Calculated properties

β-Si3N4(0001) with a density of 6.0 nm⁻² F and 6.0 nm⁻² NH, recoil ejection of NH from the surface, kick 25° from the outward normal at a random open azimuth to the group NH as a whole, which has 2 N-Si bonds to the surface and whose N lies 1.32 Å below the highest atom, 1.50 nm² cell at 0 K, one trajectory after a recoil of 11.47 eV; r2SCAN molecular dynamics; PE gain (t = 63.46 fs) 7.76 eV